Calculated properties

## Al₈La₃Mg (R3m)
r2SCAN meta-GGA results
avg. Bader vol. (La): 23.5 Å^3
avg. Bader vol. (Mg): 8.4 Å^3
avg. Bader vol. (Al): 22.5 Å^3

## Cr2Mn4Zn3C3 (C2/c)
r2SCAN meta-GGA results
avg. Bader vol. (Cr): 10.1 Å^3
avg. Bader vol. (Mn): 10.3 Å^3
avg. Bader vol. (Zn): 15.5 Å^3
avg. Bader vol. (C): 9.6 Å^3

## Li₄Mn₃O₁₆P₄V (Pm)
r2SCAN+U results
avg. Bader vol. (Li): 3.1 Å^3
avg. Bader vol. (Mn): 10.4 Å^3
avg. Bader vol. (V): 10.9 Å^3
avg. Bader vol. (P): 2.8 Å^3
avg. Bader vol. (O): 14.6 Å^3

## Ag₃Au₄Pd₂ (C2/m)
r2SCAN meta-GGA results
avg. Bader vol. (Pd): 16.1 Å^3
avg. Bader vol. (Ag): 15.4 Å^3
avg. Bader vol. (Au): 18.3 Å^3

## BaCs₃F₉Pb₂ (P3̄m1)
r2SCAN meta-GGA results
avg. Bader vol. (Cs): 39.0 Å^3
avg. Bader vol. (Ba): 24.9 Å^3
avg. Bader vol. (Pb): 21.1 Å^3
avg. Bader vol. (F): 18.8 Å^3

## C9H13NO4 (P21)
r2SCAN+rVV10 results
avg. Bader vol. (C): 8.7 Å^3
avg. Bader vol. (H): 6.4 Å^3
avg. Bader vol. (O): 13.8 Å^3
avg. Bader vol. (N): 16.1 Å^3

## zinc-blende Ge₀.₅Si₀.₅
r2SCAN meta-GGA results
avg. Bader vol. (Ge): 23.4 Å^3
avg. Bader vol. (Si): 19.2 Å^3

## Rh₆Ti₅Zr (Cmmm)
r2SCAN meta-GGA results
avg. Bader vol. (Zr): 13.4 Å^3
avg. Bader vol. (Ti): 9.8 Å^3
avg. Bader vol. (Rh): 20.2 Å^3

## F₂OPd₂ (I4₁/amd)
r2SCAN meta-GGA results
avg. Bader vol. (Pd): 20.1 Å^3
avg. Bader vol. (O): 9.7 Å^3
avg. Bader vol. (F): 16.1 Å^3

## AlPdRuSc (P4mm)
r2SCAN meta-GGA results
avg. Bader vol. (Sc): 9.9 Å^3
avg. Bader vol. (Ru): 22.6 Å^3
avg. Bader vol. (Pd): 21.9 Å^3
avg. Bader vol. (Al): 6.8 Å^3

## Ca₂H₆Os (Fm3̄m)
r2SCAN meta-GGA results
avg. Bader vol. (Ca): 13.0 Å^3
avg. Bader vol. (Os): 19.0 Å^3
avg. Bader vol. (H): 8.1 Å^3

## Ag₃AlBi₃S₈ (R3̄m)
r2SCAN meta-GGA results
avg. Bader vol. (Ag): 18.2 Å^3
avg. Bader vol. (Bi): 21.8 Å^3
avg. Bader vol. (Al): 5.0 Å^3
avg. Bader vol. (S): 25.7 Å^3

## Cu₂Mg₈Rh (C2/m)
r2SCAN meta-GGA results
avg. Bader vol. (Mg): 7.7 Å^3
avg. Bader vol. (Rh): 55.2 Å^3
avg. Bader vol. (Cu): 41.9 Å^3

## GaLa₆Sb₂ (P6̄2m)
r2SCAN+rVV10 results
avg. Bader vol. (La): 29.5 Å^3
avg. Bader vol. (Ga): 33.5 Å^3
avg. Bader vol. (Sb): 42.6 Å^3

## CaY2Al2 (P4/mbm)
r2SCAN meta-GGA results
avg. Bader vol. (Ca): 18.0 Å^3
avg. Bader vol. (Y): 21.0 Å^3
avg. Bader vol. (Al): 37.8 Å^3

## AgLaSc₂ (P4mm)
r2SCAN meta-GGA results
avg. Bader vol. (La): 30.2 Å^3
avg. Bader vol. (Sc): 20.8 Å^3
avg. Bader vol. (Ag): 29.7 Å^3

## IrPt₄Rh₃ (I4/mmm)
r2SCAN meta-GGA results
avg. Bader vol. (Rh): 13.4 Å^3
avg. Bader vol. (Ir): 14.9 Å^3
avg. Bader vol. (Pt): 15.3 Å^3

## Zr2CoRh (Pmn21)
r2SCAN meta-GGA results
avg. Bader vol. (Zr): 14.3 Å^3
avg. Bader vol. (Co): 18.0 Å^3
avg. Bader vol. (Rh): 22.5 Å^3

## O₉Rh₂Sr₄Ti (P321)
r2SCAN meta-GGA results
avg. Bader vol. (Sr): 16.2 Å^3
avg. Bader vol. (Rh): 11.6 Å^3
avg. Bader vol. (Ti): 7.7 Å^3
avg. Bader vol. (O): 13.2 Å^3

## AgMg₆Pd₃ (P2₁/m)
r2SCAN meta-GGA results
avg. Bader vol. (Mg): 6.5 Å^3
avg. Bader vol. (Pd): 32.9 Å^3
avg. Bader vol. (Ag): 34.0 Å^3

## C₆H₆N₂O₃ (P1̄)
r2SCAN+rVV10 results
avg. Bader vol. (C): 7.6 Å^3
avg. Bader vol. (H): 5.6 Å^3
avg. Bader vol. (O): 17.9 Å^3
avg. Bader vol. (N): 12.5 Å^3

## AsCa₂Pt₂ (Immm)
r2SCAN meta-GGA results
avg. Bader vol. (Ca): 13.4 Å^3
avg. Bader vol. (Pt): 26.3 Å^3
avg. Bader vol. (As): 24.8 Å^3

## Au₇BaPd₅ (Imm2)
r2SCAN meta-GGA results
avg. Bader vol. (Ba): 22.6 Å^3
avg. Bader vol. (Pd): 16.2 Å^3
avg. Bader vol. (Au): 19.6 Å^3

## Gd₂O₅PdRa (P4/mbm)
r2SCAN meta-GGA results
avg. Bader vol. (Ra): 24.8 Å^3
avg. Bader vol. (Gd): 13.9 Å^3
avg. Bader vol. (Pd): 16.1 Å^3
avg. Bader vol. (O): 12.5 Å^3

## Sr2Mg3Si4 (C2/m)
r2SCAN meta-GGA results
avg. Bader vol. (Sr): 20.1 Å^3
avg. Bader vol. (Mg): 7.3 Å^3
avg. Bader vol. (Si): 35.6 Å^3

## CLa₆Te₅ (C2/m)
r2SCAN+rVV10 results
avg. Bader vol. (La): 24.3 Å^3
avg. Bader vol. (C): 23.8 Å^3
avg. Bader vol. (Te): 41.9 Å^3

## B₄MgSc (P6/mmm)
r2SCAN meta-GGA results
avg. Bader vol. (Sc): 9.1 Å^3
avg. Bader vol. (Mg): 5.0 Å^3
avg. Bader vol. (B): 11.2 Å^3

## AsN₂SbTi₄ (P6̄m2)
r2SCAN meta-GGA results
avg. Bader vol. (Ti): 9.4 Å^3
avg. Bader vol. (Sb): 25.6 Å^3
avg. Bader vol. (As): 21.4 Å^3
avg. Bader vol. (N): 12.3 Å^3

## MnRu₅Ti₆ (Immm)
r2SCAN meta-GGA results
avg. Bader vol. (Ti): 9.2 Å^3
avg. Bader vol. (Mn): 15.3 Å^3
avg. Bader vol. (Ru): 19.9 Å^3

## Hf₂InW (P4/mmm)
r2SCAN meta-GGA results
avg. Bader vol. (Hf): 15.6 Å^3
avg. Bader vol. (W): 24.0 Å^3
avg. Bader vol. (In): 24.8 Å^3

## AuSe₄Sn₃ (I4/mmm)
r2SCAN+rVV10 results
avg. Bader vol. (Au): 23.4 Å^3
avg. Bader vol. (Sn): 21.8 Å^3
avg. Bader vol. (Se): 26.9 Å^3

## Ag5ScF8 (I-4)
r2SCAN meta-GGA results
avg. Bader vol. (Ag): 16.5 Å^3
avg. Bader vol. (Sc): 8.0 Å^3
avg. Bader vol. (F): 11.2 Å^3